Simulation summary

aluminium nitride (AlN), Ca$_{\mathrm{Al}}$–Ge$_{\mathrm{Al}}$ complex, charge -1, spin 1/2, about C1 symmetry, nucleus: Al with 4 N at 1.83 to 1.90 Å, 3.27 Å from the atom with the most spin by r²SCAN on HSE06 geometries (remark: this charge is never the stable one) => quadrupole coupling constant C$_Q$(²⁷Al) -4.07 MHz, Voronoi spin population of the atom 0.016 electrons
loss of one H atom from adsorbed NH$_3$ to the Mo(321) surface, leaving NH$_2$* and H*, at a fluorine precoverage of 10.8 atoms per nm², 1.11 nm² cell by RPBE//rev-vdW-DF2 (remark: any barrier to entering the layer is left out) => E$_{TS}$ relative to the gas-phase reactant 0.97 eV
Ge(100)-(2×1), with one H on each dimer atom, band of the C-H stretch of CH2 bonded to C and N (the higher in wavenumber of 2 such; one mode per cell) at the reacting site after the step Ge-H* + Hf(NEtMe)4 → Ge-NEtMe* + HfH(NEtMe)3, 1.3 nm² cell by DFT-PBEsol (remark: the product may have lower forms) => avg. bond length (stretching bonds) 1.110 Å
gas-phase dissociative electron attachment e⁻ + MoCl5(OSiMe3) → MoCl4(OSiMe3) + Cl⁻ by B2GP-PLYP-D3(BJ)//ωB97X-D3(BJ) (remark: not checked against measurements) => reaction threshold energy from thermochemistry at 0 K -1.88 eV
amorphous In-Ga oxide (In:Ga = 1:5), O atom (bonded to 2 Ga at 1.82 to 1.85 Å), defect-free, quenched sample 5 by r²SCAN with semicore states (remark: such values missed their lab check; a learned potential made the glass) => ¹⁷O quadrupole coupling C_Q (eQV_zz/h) 5.67 MHz
gallium(III) arsenide (GaAs), substitutional vanadium impurity at the Ga site, in its lowest form at each charge by DFT (r2SCAN) => isotropic elastic dipole in charge state 0 (positive for lattice expansion) 0.8 eV
hydroxylated monoclinic HfO2(-111), with 2.3 terminal OH, 2.3 bridging OH and 2.3 H2O per nm², reaction O-H* + AlMe3 → O-AlMe2* + CH4 (first ligand exchange), 1.31 nm² cell by transition-state theory on rev-vdW-DF2//r²SCAN+rVV10 (remark: r2SCAN+rVV10 missed its lab check on barriers; other bonds change too) => common logarithm of the rate constant in s⁻¹ for the adsorbed reactant to cross the barrier at 100 °C 8.8, common logarithm of the rate constant in s⁻¹ for the adsorbed reactant to cross the barrier at 200 °C 9.8, common logarithm of the rate constant in s⁻¹ for the adsorbed reactant to cross the barrier at 300 °C 10.4, common logarithm of the rate constant in s⁻¹ for the adsorbed reactant to cross the barrier at 400 °C 10.9
α-cristobalite SiO2(101) with 4.9 single silanols per nm², O atom (in C2H7O3Si; bonded to 2 O) of the adsorbed product of the step O-SiHMe2* + O3 → O-SiMe2(OOOH)* (earlier: SiH2Me2 binds at O-H and loses H as H2), coverage 0.61 per nm² by r²SCAN on r²SCAN+rVV10 geometries (remark: the product may have lower forms; less sure, as electrons probably drifted into a level that the hole pulls down) => Bader charge on O in the core-hole state, including the charge of the hole 0.04 e, Bader electrons gained by the adsorbate upon core-hole creation (overestimates the charge transfer) 0.09
magnesia (MgO), Mn$_{\mathrm{Mg}}$ defect, net spin 4 μB at charge +1 and 5 μB at charge 0 by HISS (remark: this method missed its lab check) => donor level (+/0) above E$_v$ 3.04 eV, donor level (+/0) below E$_c$ 4.77 eV
Pd in place of one Ti atom 4.6 Å below the Si/Ti-terminated C54-TiSi2(131) surface, axes a < b < c by rev-vdW-DF2 (remark: this method missed its lab check on pure metals) => E$_f$(Pd_Ti) with respect to solid Pd and Ti 1.21 eV
B substituting for Si at the coincidence interface of tetragonal MoSi$_2$(110) with bcc Ta(110), one solute atom per 1.06 nm², matched at 3:7 surface cells, rotated by 24.7°, Ta strained by 1.4% and -3.1% by RPBE (remark: the same calculation in r2SCAN missed its lab check; an idealized interface, with no sites tried inside the Ta; the conductor would break within itself first) => Rice-Wang ΔW$_{sep}$ per solute, solute retained on the cleaved Ta surface (< 0 embrittling) -0.46 eV
amorphous In-Ga-Zn-O (In:Ga:Zn = 2:1:2), O atom (bonded to 1 In, 1 Ga and 1 Zn; to 2 In, 1 Ga and 1 Zn without the defect; 2.79 Å from the defect) at an O vacancy holding one H (charge +1; as H on metal; the missing O was bonded to 2 In and 1 Zn; nearest metals In at 2.1 Å, Zn at 2.5 Å, Zn at 2.6 Å, In at 2.7 Å and Zn at 3.2 Å) by DFT (r2SCAN) (remark: not checked against measurements; a learned potential made the glass; without the cell's charged background, about 0.2 eV higher per unit of positive charge; with the core hole its sign may differ) => O 1s binding energy shift without final-state effects, relative to the O average in the defect-free film 0.17 eV, initial-state chemical shift of the O 1s XPS binding energy from the same atom's defect-free value -0.16 eV
rutile titania (space group P4$_2$/mnm), Mg$_{\mathrm{Ti}}$–V$_{\mathrm{O}}$ complex, charge -1, spin 1/2, about C1 symmetry, nucleus: Ti with 6 O at 1.97 to 2.05 Å, with the most spin by hybrid DFT (HSE06) (remark: not checked against measurements) => ⁴⁷Ti quadrupolar coupling constant 32.0 MHz, asymmetry parameter η 0.03
SiC (4H polytype, (000$\bar{1}$) surface, each top C singly H-terminated), etch step H2O2(g) → H2O (near the surface, with no covalent bond to it) + O (on the site's neighbour Si and a further C), with the surface's Si-C parted (the first reaction of H2O2 near the C-Si back bond of (*Si)3CH), 0.98 nm² cell by HSE06-D3(BJ)//r²SCAN+rVV10 (remark: on the hexagonally stacked one of this polytype's two terraces) => theoretical gap between the highest occupied and lowest unoccupied levels of the thin slab before reaction, including surface states 3.52 eV, slab valence band maximum (VBM) including surface states, relative to vacuum, before reaction -4.45 eV, position of the slab's lowest empty level prior to reaction, with the vacuum level set to zero -0.93 eV, theoretical E$_g$ of the thin slab with adsorbed products, surface states included 3.47 eV
2H-phase MoSe$_2$ (P63/mmc) with 4.17% Zr-for-Mo substitution (dopant concentration 6.7×10²⁰ cm⁻³), bulk layered crystal, periodic array of neutral dopants, at the undoped r2SCAN+rVV10 lattice, no spin-orbit coupling by LAK on r²SCAN+rVV10 geometries (remark: the same calculation in HSE06 missed its lab check) => optical effective mass of the undoped host at the same hole concentration in the rigid-band approximation 0.990 m_e, unscreened free-carrier plasma energy from rigid emptying of the undoped host's valence bands to the same hole concentration 1.37 eV
electron attachment to an isolated Mn(CF3)(CO)4 molecule with dissociation into neutral Mn(CO)4 and the CF3⁻ anion by PBE0-D3(BJ)//ωB97X-D3(BJ) (remark: not checked against measurements; a ground state's spin is unsure) => reaction threshold energy from thermochemistry at 0 K 0.95 eV
Al- and Ta-codoped o-Hf$_{0.5}$Zr$_{0.5}$O$_2$ (Pca2₁), Al at 6.25% and Ta at 6.25% of the cation sublattice, (001) film at 0% biaxial strain, one quasi-random Hf14Zr14Al2Ta2O64 cell by r²SCAN+rVV10 (remark: not checked against measurements) => orientationally averaged static dielectric constant, clamped cell 23.5, static relative permittivity ε$_r$ along the film normal at constant strain 25.4, direction-averaged optical permittivity 4.86, static dielectric tensor component ε$_{11}$ at fixed strain, with 1 along the long axis a 19.6, static relative permittivity ε$_r$ along the b axis at constant strain 25.4, static dielectric constant along the polar c axis at fixed strain 25.4
gas-phase bond fission of TiCl$_4$(PH$_3$) yielding TiCl$_3$(PH$_3$) + Cl by CCSD(T)//ωB97X-D3(BJ) (remark: not checked against measurements; some of this molecule's thresholds have a large triples correction) => BDE(0 K) 3.41 eV
N dangling-bond site backed by two Si with H added, close to the Si$_3$N$_4$/polar-GaN interfaces, 4.6 Å into the amorphous Si3N4 from interface 2, the N face, (000-1), of GaN against Si3N4 by DFT (r2SCAN) (remark: one site in one model; a lower structure may be missing; a form with H as a separate proton is probably lower; not checked against measurements) => E$_{bind}$ of H (isolated-atom reference, positive = stable against loss of the atom), same charge 0 with and without the atom 4.65 eV, H binding energy E$_b$ (free-atom reference, E$_F$ at the GaN VBM, positive = bound) 4.65 eV
cobalt metal (Co) (space group Fm$\bar{3}$m), in shear on (111) along [1-10], other stresses relaxed by RPBE (remark: not checked against measurements) => engineering shear strain at peak shear stress 12.2 %
few-layer WSe$_2$ (N = 6) with AbA BcB AbA CaC BcB CaC stacking, sites lettered from the bottom, anions in capitals by HSE06 on r²SCAN+rVV10 geometries (remark: not checked against measurements) => VBM weight on layer 6 from the bottom 0.00 %, conduction band edge E$_c$ at 0.56 of the Γ–K distance from the zone center, relative to the vacuum level on the upper side -3.600 eV, CBM weight on layer 1 from the bottom 1 %, CBM weight on layer 2 from the bottom 5 %, CBM weight on layer 3 from the bottom 15 %, CBM weight on layer 4 from the bottom 31 %
reactant complex of the gas-phase ligand exchange Rh(EtCp)(cod) + AlCl3 → Rh(cod)Cl + Al(EtCp)Cl2, singlet; cod: 1,5-cyclooctadiene by ωB97X-D3(BJ) => separation of the aluminum and carbon atoms between which the reaction forms a bond 2.14 Å, bond order (Mayer) of the Al–C bond formed on going from reactants to products 0.61
the reaction Rh(CH2CHCH2)(CO)2* → Rh(CH2CHCH2)(CO)* + CO* on Al/Rh-terminated RhAl(110) precovered with 15.8 Al per nm², 1.01 nm² cell by harmonic transition-state theory on rev-vdW-DF2 (remark: this method missed its lab check on clean surfaces' barriers; the surface itself rearranges; may be too fast, as any rise to the separated fragments isn't counted) => log10 of the rate constant of the forward reaction in s⁻¹ at 200 °C 7.0, log10 of the rate constant of the forward reaction in s⁻¹ at 300 °C 8.0, log10 of the rate constant of the forward reaction in s⁻¹ at 400 °C 8.7, log10 of the reaction probability per incident gas molecule at 300 °C 0.0
monoclinic zirconium oxide (space group P2$_1$/c), F$_{\mathrm{O}}$–Y$_{\mathrm{Zr}}$ complex, charge -1, spin 1/2, on the O site with 3 Zr at a mean 2.09 Å, about C1 symmetry, nucleus: Zr with 7 O at 2.05 to 2.30 Å, 3.31 Å from the atom with the most spin by DD-PBE0 on HSE06 geometries (remark: hardly checked against measurements for such a metal; the orbital term is left out, and may be large; the isotropic part lacks core polarization) => axial hyperfine parameter b of ⁹¹Zr (defined by A∥ = a + 2b) -1.91 MHz